Computed values

Q: What does B2GP-PLYP-D3(BJ)//ωB97X-D3(BJ) give for the gas-phase DEA reaction GeCl₂(PH₃) + e⁻ → GeCl(PH₃) + Cl⁻ (remark: not checked against measurements)?
A: The thermochemical onset at 0 K is 0.38 eV.

Task: estimate the B2GP-PLYP-D3(BJ)//ωB97X-D3(BJ) result for e + MoO₂ClI → I + MoO₂Cl+ + 2e (dissociative ionization, gas phase) (remark: not checked against measurements).
Answer: thermochemical onset at 0 K 12.22 eV

Task: estimate the ωB97M-V//ωB97X-D3(BJ) result for the gas-phase dissociative electron attachment e⁻ + BaI2 → BaI⁻ + I (remark: not checked against measurements).
Answer: thermochemical onset at 0 K 2.69 eV

Task: estimate the r²SCAN-D4//ωB97X-D3(BJ) result for the gas-phase dissociative electron attachment e⁻ + BMe2(OH2) → BMe2⁻ + H2O (remark: not checked against measurements).
Answer: thermochemical onset at 0 K 0.39 eV

Task: estimate the r²SCAN-D4//ωB97X-D3(BJ) result for the gas-phase ion-pair formation e⁻ + GeHMeCl2 → GeHCl2⁻ + CH3⁺ + e⁻ (remark: not checked against measurements).
Answer: thermochemical onset at 0 K 10.34 eV

Q: What does PBE0-D3(BJ)//ωB97X-D3(BJ) give for the gas-phase dissociative ionization e⁻ + BMe2(NMe3) → BMe2 + NMe3⁺ + 2 e⁻ (remark: not checked against measurements)?
A: The thermochemical onset at 0 K is 8.60 eV.

Task: estimate the PBE0-D3(BJ)//ωB97X-D3(BJ) result for the electron-induced heterolytic dissociation TaCl₅(PH₃) → TaCl₅⁻ + PH₃⁺ in the gas phase (remark: not checked against measurements).
Answer: thermochemical onset at 0 K 7.91 eV

Task: estimate the r²SCAN-D4//ωB97X-D3(BJ) result for the gas-phase dissociative ionization e⁻ + CuCp(C2H4) → Cu(C2H4)⁺ + Cp + 2 e⁻ (remark: not checked against measurements).
Answer: thermochemical onset at 0 K 10.08 eV

Task: estimate the B2GP-PLYP-D3(BJ)//ωB97X-D3(BJ) result for the gas-phase dissociative ionization e⁻ + Bi(NMe2)3 → Bi(NMe2)2 + NMe2⁺ + 2 e⁻ (remark: not checked against measurements; a ground state's spin is unsure; the ion is taken intact, though it has a lower isomer).
Answer: thermochemical onset at 0 K 10.79 eV

Q: What does CCSD(T)//ωB97X-D3(BJ) give for the NH₂⁺ + H₂NS + 2e⁻ fragmentation channel of gas-phase S(NH₂)₂ under electron impact (remark: not checked against measurements)?
A: The thermochemical onset at 0 K is 13.62 eV.

Task: estimate the B2GP-PLYP-D3(BJ)//ωB97X-D3(BJ) result for the gas-phase ion-pair formation e⁻ + ZnMeF → ZnMe⁺ + F⁻ + e⁻ (remark: not checked against measurements).
Answer: thermochemical onset at 0 K 9.38 eV

Task: estimate the ωB97M-V//ωB97X-D3(BJ) result for the Cl⁻ + SiFCl⁺ ion-pair channel of gas-phase SiFCl₂ under electron impact (remark: not checked against measurements).
Answer: thermochemical onset at 0 K 9.14 eV

Q: What does ωB97M-V//ωB97X-D3(BJ) give for the gas-phase DEA reaction SiF₂(OH) + e⁻ → SiF(OH) + F⁻ (remark: not checked against measurements)?
A: The thermochemical onset at 0 K is 0.97 eV.

Q: What does ωB97M-V//ωB97X-D3(BJ) give for the gas-phase dissociative ionization e⁻ + CoCl2(NCMe) → CoCl2⁺ + MeCN + 2 e⁻ (NCMe: acetonitrile) (remark: not checked against measurements)?
A: The thermochemical onset at 0 K is 11.67 eV.

Task: estimate the B2GP-PLYP-D3(BJ)//ωB97X-D3(BJ) result for the gas-phase dissociative ionization e⁻ + ReO3(OMe) → ReO3 + OCH3⁺ (rearranged) + 2 e⁻ (remark: not checked against measurements).
Answer: thermochemical onset at 0 K 11.56 eV

Q: What does CCSD(T)//ωB97X-D3(BJ) give for the gas-phase ion-pair formation e⁻ + HfCl2 → HfCl⁺ + Cl⁻ + e⁻ (remark: not checked against measurements; spin-contaminated)?
A: The thermochemical onset at 0 K is 8.71 eV.

Q: What does r²SCAN-D4//ωB97X-D3(BJ) give for the gas-phase dissociative ionization e⁻ + MoO2(acac) → MoO2⁺ + acac + 2 e⁻ (acac: acetylacetonato) (remark: not checked against measurements)?
A: The thermochemical onset at 0 K is 13.81 eV.

Task: estimate the ωB97M-V//ωB97X-D3(BJ) result for the electron-induced heterolytic dissociation NbF₅(C₂H₄) → NbF₅⁻ + C₂H₄⁺ in the gas phase (remark: not checked against measurements).
Answer: thermochemical onset at 0 K 8.65 eV

Task: estimate the ωB97M-V//ωB97X-D3(BJ) result for the gas-phase dissociative electron attachment e⁻ + InHMe2 → InHMe⁻ + CH3 (remark: not checked against measurements).
Answer: thermochemical onset at 0 K 1.49 eV

Q: What does r²SCAN-D4//ωB97X-D3(BJ) give for the gas-phase dissociative ionization e⁻ + BHI2 → BI2 + H⁺ + 2 e⁻ (remark: not checked against measurements)?
A: The thermochemical onset at 0 K is 17.67 eV.

Q: What does CCSD(T)//ωB97X-D3(BJ) give for the gas-phase dissociative ionization e⁻ + SiEtF2 → SiEtF + F⁺ + 2 e⁻ (remark: not checked against measurements)?
A: The thermochemical onset at 0 K is 22.51 eV.

Task: estimate the ωB97M-V//ωB97X-D3(BJ) result for the F⁻ + SbH⁺ ion-pair channel of gas-phase SbHF under electron impact (remark: not checked against measurements).
Answer: thermochemical onset at 0 K 9.45 eV

Q: What does ωB97M-V//ωB97X-D3(BJ) give for the gas-phase DEA process e⁻ + Al(CF₃) → Al + CF₃⁻ (remark: not checked against measurements)?
A: The thermochemical onset at 0 K is 1.37 eV.

Task: estimate the B2GP-PLYP-D3(BJ)//ωB97X-D3(BJ) result for the ionizing collision of an electron with a free SF₃ molecule producing SF₂ + F⁺ + 2e (remark: not checked against measurements).
Answer: thermochemical onset at 0 K 19.80 eV